Simulation summary

| Formula | Space group | System | Method | Remark | net spin moment [μ_B/atom] |
|---|---|---|---|---|---|
| cubic Fe$_{7}$Zr$_{4}$Ge$_{6}$ | No. 229 | - | GGA-PBEsol | doubtful | 0.28 |
| triclinic Co$_{2}$Gd$_{2}$B$_{3}$C | No. 1 | - | GGA-PBEsol | - | 1.73 |
| rhombohedral ReF$_{6}$ | No. 148 | - | vdW-DF2 | - | 0.14 |
| Ca2OsBiO6 | R-3 | -3% biaxial strain in the (0001) plane, other dimensions held | DFT-LDA | - | 0.24 |
| tetragonal Ga$_{5}$Mn$_{2}$Hf | No. 139 | alternating spin-up and spin-down (110) planes | r²SCAN | - | 0.00 |
| cubic InFeMn$_{6}$O$_{2}$ | No. 225 | -2.4% (001) biaxial strain | GGA-PBEsol | - | 1.94 |
| orthorhombic UO$_{2}$Br | No. 63 | uniaxial [100] strain of +2.4% | r2SCAN+D3(BJ) | - | 0.25 |
| monoclinic Al$_{2}$Ru$_{2}$Nd$_{2}$C | No. 12 | - | HSE03 | - | 0.91 |
| orthorhombic Ni$_{2}$Co$_{3}$IrRu$_{2}$ | No. 47 | - | OFR2 | - | 0.77 |
| orthorhombic ZnCo$_{3}$ | No. 44 | - | r²SCAN | - | 1.27 |
| MnIr2Al4 | R-3m | - | HSE | - | 0.49 |
| CoRh6Pt | P4/mmm | - | HSE | - | 0.00 |
| tetragonal AlNi$_{2}$Co | No. 123 | with the lattice vectors of CoNi$_{2}$Ga | WC | - | 0.44 |
| tetragonal Ni$_{3}$FeCo$_{2}$ | No. 123 | - | GGA-PBEsol | - | 1.29 |
| orthorhombic InCu$_{2}$Sm$_{2}$ | No. 65 | with the lattice vectors of Sm$_{2}$Ni$_{2}$In | GGA-PBEsol | - | 2.36 |
| tetragonal PbV$_{2}$BaO$_{6}$ | No. 123 | - | WC | - | 0.08 |
| double perovskite CoFeLa$_{2}$O$_{6}$ | No. 148 | - | DFT-LDA | - | 0.50 |
| monoclinic Al$_{2}$Ga$_{3}$InFe$_{6}$ | No. 8 | - | GGA-PBEsol | - | 0.84 |
| MnPd3Ag4 | Immm | spins ferromagnetic | MS1 | - | 0.59 |
| orthorhombic Ag$_{6}$Ti$_{2}$HfMg$_{3}$ | No. 65 | uniaxial [100] strain of +1% | GGA-PBEsol | - | 0.19 |
| triclinic PtNi$_{3}$Pd$_{8}$ | No. 1 | uniaxial [100] strain of +1.6% | r²SCAN | - | 0.49 |
| trigonal Sn$_{4}$VS$_{10}$ | No. 164 | - | rVV10 | - | 0.07 |
| monoclinic Ta$_{2}$FeTeS$_{5}$ | No. 8 | - | HISS | - | 0.18 |
| orthorhombic MnCo$_{3}$Fe$_{4}$ | No. 47 | - | r2SCAN+SOC | - | 2.37 |